Computed values

| Compound | Symmetry | System | Theory | Remark | Result |
|---|---|---|---|---|---|
| AsBiSeTe2 | R3m | ultrathin sheet, 1L | DFT (LDA) | doubtful | conduction band minimum below the vacuum level 4.58 eV |
| AlGa3In2P6 | Cm | - | GFN1-xTB (tight binding) | - | shear modulus (VRH average) 34.63 GPa; Hill Young's modulus E_H 89.36 GPa; largest normal-mode wavenumber at the simulation cell's Brillouin-zone center 380.1 cm^-1 |
| ordered Ta0.5Nb0.5SeTe | P-6m2 | - | DFT-PBE | doubtful | density of states within about 0.4 eV of the Fermi energy 0.786 states/eV per atom |
| GeHfO8TiZr | I-4 | - | DFT-PBE | - | volume 10.8 A^3/atom |